Computed values

r2SCAN+D4 predicts that CuNb2Se4 (P3m1) has a magnetization M of 0.0 μB/atom.

r2SCAN+rVV10 gives ZrRuAs (P-62m, no. 189) a magnetization M of 0.0 μB/atom.

r²SCAN predicts that Sm2Bi2Si3O12 (I213) (remark: 4f moments left out) has a magnetization M of 0.0 μB/atom.

r²SCAN predicts that Mn2Fe2BeB4 (Immm) has a magnetization M of 0.0 μB/atom.

r²SCAN gives ZnS3 (Fdd2, no. 43) a magnetization M of 0.0 μB/atom.

rev-vdW-DF2 gives GeCl2 (P41212) a magnetization M of 0.0 μB/atom.

r²SCAN predicts that Li2RhGe (F-43m, no. 216) has a magnetization M of 0.0 μB/atom.

GGA-PBEsol predicts that ReBe2 (Fd-3m, no. 227) has a magnetization M of 0.0 μB/atom.

r²SCAN predicts that zinc-blende gallium antimonide has a magnetization M of 0.0 μB/atom.

HSE06 gives Ac(HF2)3 (Pm-3, no. 200) a magnetization M of 0.0 μB/atom.

r²SCAN predicts that KNaRhH5 (Ama2, no. 40) has a magnetization M of 0.0 μB/atom.

r²SCAN gives SrAl2O(BO3)2 (R-3c, no. 167) a magnetization M of 0.0 μB/atom.

r2SCAN+rVV10 gives Ba4N2HCl (R-3m, no. 166) a magnetization M of 0.0 μB/atom.

r²SCAN gives LiMgIn4 (I4/mcm, no. 140) a magnetization M of 0.0 μB/atom.

optB86b-vdW predicts that AgMgInBr6 (P312, no. 149) has a magnetization M of 0.0 μB/atom.

r²SCAN predicts that CuSeCl7 (P1) has a magnetization M of 0.0 μB/atom.